{"formula": "Al2O3 on As-terminated In0.5Ga0.5As(001)", "case": "Al atom (bonded to 1 F at 1.74 Å, 4 O at 1.91 to 2.19 Å and 1 As at 2.66 Å; bonded to the added F; 1.2 Å into the amorphous Al2O3 from the interface) at an As dangling bond (backed by one Al, one Ga and one In) with added F (charge -1; spin moment 1 μB; 0.3 Å into the In0.5Ga0.5As from the interface) in a stack", "xc": "PBEsol ΔSCF on HSE06 geometries", "remark": "atoms' shifts narrowly missed their lab check; one small model of the interface; the alloy is an ordered stand-in; the passivant doesn't stay bonded at the defect; the defect has rebonded away from its first site; the frozen core made Al's shifts 12% off in test molecules", "initial-state component of the Al 2p CLS vs. the same atom in the defect-free cell [eV]": -0.76, "final-state contribution to the Al 2p core-level shift relative to the same atom without the defect [eV]": 0.11}
{"formula": "rhombohedral perovskite AlLaO₃", "case": "Cu_Al center, charge +2, atom: Al with 6 O at 1.86 to 1.99 Å, 3.9 Å from the defect", "xc": "r2SCAN ΔSCF", "remark": "such values missed their lab check, which had only other elements; the ground state's spin is unsure", "Al 2p initial-state CLS vs. defect-free bulk [eV]": 0.32}